Calculated properties

According to r2SCAN+D3(BJ), orthorhombic BaCl$_2$ has a total-energy difference E − E_P$\bar{6}$2m of -2.32 meV atom⁻¹.
According to PBEsol, hexagonal Na3Bi [P63/mmc] has a bulk modulus of 18 GPa.
At the PET-OMAD-S+D3(BJ) (machine-learned potential) level, InGaSSe [P-6m2] (+1.5% biaxial strain in the (0001) plane) shows a lowest zone-centre optic mode frequency (negative when imaginary) of 21.62 cm-1.
According to PBE, InGa2BN4 [P3m1] has an electron band mass of 0.19 m₀.
At the PBEsol level, wurtzite SiGe [P63mc] shows a harmonic average of the effective mass of holes over crystal directions of 0.170 m₀.
According to PBE, Heusler InMgNi$_2$ has a bulk modulus of 105 GPa.
At the HSE06 level, a two-dimensional structure of P$_2$S$_6$Sn (ε$_{biax}$ = +4% in plane) shows a theoretical bandgap energy of 2.13 eV.
According to PBEsol, In$_2$TaVO$_8$ (indium tantalum vanadium oxide) [Amm2] ([010] axis strained uniaxially by +1.2%) has a lattice constant a of 6.633 Å, a b-axis length of 5.972 Å, a lattice constant c of 8.599 Å, a theoretical density of 5.748 g/cm³, an average nearest-neighbor distance of 1.833 Å and a shortest Ta nearest-neighbour distance of 1.809 Å.
At the PET-OMat-S (machine-learned potential) level, AlSSeTl [P4/mmm] shows a V/N of 23.4 Å3/atom.
According to MACE-MPA-0+D3(BJ) (machine-learned potential), SbScSe$_2$Te [R3m] ([1$\bar{1}$00] axis strained uniaxially by +0.75%) has an energy difference ΔE with respect to the unstrained lattice of 0.232 meV atom⁻¹ and a uniaxial tensile stress (negative in compression) of 0.369 GPa.
According to PBE, the Ru-Co compound Ru$_4$Co$_3$ [R$\bar{3}$m] (remark: doubtful: it includes the strain energy of another functional's geometry) has a formation enthalpy of 0.20 eV atom⁻¹.
At the LDA level, SSeSn [P6$_3$mc] shows a DOS within ~0.2 eV of E$_F$ of 0.368 states/eV per atom.
At the PBE level, a two-dimensional structure of BrClCo (remark: doubtful) shows an EA of 5.49 eV.
According to r2SCAN, SrTi$_2$SnO$_6$ (strontium titanium tin oxide) [P4/mmm] has a formation enthalpy of -2.94 eV atom⁻¹.
According to CHGNet 0.3.0 (machine-learned potential), C$_2$CuFeO$_6$ [R$\bar{3}$] (biaxially strained by -1.5% in the (0001) plane) has a V/N of 9.8 Å3/atom.
According to PBE+D3(BJ), ordered Cd$_{0.5}$Zn$_{0.5}$S$_{0.5}$Se$_{0.5}$ [P3m1] has a formation enthalpy of -0.67 eV atom⁻¹.